DFT results

Calculations on chalcopyrite CuBS<sub>2</sub> with TASK yield a threshold energy for strong absorption (10 per micrometer) of 3.528 eV, a reflectance at 589 nm of 22.81 %, an index of refraction n for 589 nm light of 2.829, an extinction coefficient at 589 nm of 0.000, an index of refraction n for 193 nm light of 2.050 and an extinction coefficient at 193 nm of 1.123. As measured, KTa0.5Nb0.5O3 (alloy) has a refractive index of 2.275 (film, at 488 nm). Calculations on K<sub>2</sub>TaNbO<sub>6</sub> in R3m, rhombohedral (superlattice period 2 + 2) with PBEsol yield a threshold energy for strong absorption (10 per micrometer) of 2.878 eV, a reflectance at 589 nm of 20.58 %, an index of refraction n for 589 nm light of 2.661, an extinction coefficient at 589 nm of 0.000, an index of refraction n for 193 nm light of 1.065 and an extinction coefficient at 193 nm of 0.740. With EV93, we obtain for Mg<sub>2</sub>HgAs<sub>2</sub> in P3m1, trigonal a threshold energy for strong absorption (10 per micrometer) of 1.300 eV, a reflectance at 589 nm of 45.26 %, an index of refraction n for 589 nm light of 4.401, an extinction coefficient at 589 nm of 1.729, an index of refraction n for 193 nm light of 0.898 and an extinction coefficient at 193 nm of 2.244. Calculations on Pb<sub>2</sub>H<sub>2</sub>O<sub>2</sub>ClBr in P3m1, trigonal with TASK yield a threshold energy for strong absorption (10 per micrometer) of 5.231 eV, a reflectance at 589 nm of 10.45 %, an index of refraction n for 589 nm light of 1.956, an extinction coefficient at 589 nm of 0.000, an index of refraction n for 193 nm light of 2.300 and an extinction coefficient at 193 nm of 0.952. Calculations on Al<sub>2</sub>SbAs in P-42<sub>1</sub>m, tetragonal (superlattice period 2 + 2) with PBEsol yield a threshold energy for strong absorption (10 per micrometer) of 2.228 eV, a reflectance at 589 nm of 38.43 %, an index of refraction n for 589 nm light of 4.252, an extinction coefficient at 589 nm of 0.200, an index of refraction n for 193 nm light of 0.986 and an extinction coefficient at 193 nm of 2.423. Calculations on Ba2ZnHgO4 in P2/m (1 + 1 superlattice) with PBEsol yield a threshold energy for strong absorption (10 per micrometer) of 3.239 eV, a reflectance at 589 nm of 12.63 %, an index of refraction n for 589 nm light of 2.103, an extinction coefficient at 589 nm of 0.000, an index of refraction n for 193 nm light of 1.820 and an extinction coefficient at 193 nm of 0.911. With HSE06, we obtain for KCuC<sub>2</sub> in P4<sub>2</sub>/mmc, tetragonal a threshold energy for strong absorption (10 per micrometer) of 3.631 eV, a reflectance at 589 nm of 8.936 %, an index of refraction n for 589 nm light of 1.853, an extinction coefficient at 589 nm of 0.000, an index of refraction n for 193 nm light of 1.383 and an extinction coefficient at 193 nm of 0.535. Experimentally, CuGaS2 (I-42d) has a refractive index of 2.67 (chalcopyrite). With PBEsol+D3(BJ), we obtain for chalcopyrite CuGaS2 in I-42d a threshold energy for strong absorption (10 per micrometer) of 2.095 eV, a reflectance at 589 nm of 32.39 %, an index of refraction n for 589 nm light of 3.571, an extinction coefficient at 589 nm of 0.482, an index of refraction n for 193 nm light of 2.492 and an extinction coefficient at 193 nm of 2.140. With HSE06, we obtain for BaPbTi2O6 in P4mm (1 + 1 superlattice) a threshold energy for strong absorption (10 per micrometer) of 4.561 eV, a reflectance at 589 nm of 15.98 %, an index of refraction n for 589 nm light of 2.332, an extinction coefficient at 589 nm of 0.000, an index of refraction n for 193 nm light of 2.281 and an extinction coefficient at 193 nm of 1.457. With evGW0@r2SCAN, we obtain for Al2SeSBr2 in Pm a threshold energy for strong absorption (10 per micrometer) of 6.389 eV, a reflectance at 589 nm of 10.75 %, an index of refraction n for 589 nm light of 1.976, an extinction coefficient at 589 nm of 0.000, an index of refraction n for 193 nm light of 2.697 and an extinction coefficient at 193 nm of 0.162. Calculations on CsLaCdS<sub>3</sub> in Cmcm, orthorhombic with HSE12s yield a threshold energy for strong absorption (10 per micrometer) of 4.242 eV, a reflectance at 589 nm of 14.19 %, an index of refraction n for 589 nm light of 2.209, an extinction coefficient at 589 nm of 0.000, an index of refraction n for 193 nm light of 2.071 and an extinction coefficient at 193 nm of 1.327. With PBEsol, we obtain for Zn2Cd2S2SeTe in P-4 (2 + 2 superlattice) a threshold energy for strong absorption (10 per micrometer) of 2.352 eV, a reflectance at 589 nm of 26.84 %, an index of refraction n for 589 nm light of 3.110, an extinction coefficient at 589 nm of 0.335, an index of refraction n for 193 nm light of 1.928 and an extinction coefficient at 193 nm of 2.091.